First-principles data

Within DFT (PBE), a (0 1 0) slab of In$_2$SbBi (#11) (slab thickness = 9.7 Å) (remark: doubtful: it includes the strain energy of another functional's geometry) is found to have a surface formation energy of 0.37 J/m².